Computed values

gaseous CF3CHF, name: 1,2,2,2-tetrafluoroethyl radical
functional: ωB97X-D3(BJ)
integrated spin density on the CH fragment (Hirshfeld partitioning): 0.74
Hirshfeld spin on the C not bound to H: 0.07

gaseous C2HF3⁻, doublet, anion of: trifluoroethylene
functional: ωB97X-D3(BJ)
remark: the ion is at best metastable
integrated spin density on the CH fragment (Hirshfeld partitioning): 0.40
Hirshfeld spin on the C not bound to H: 0.43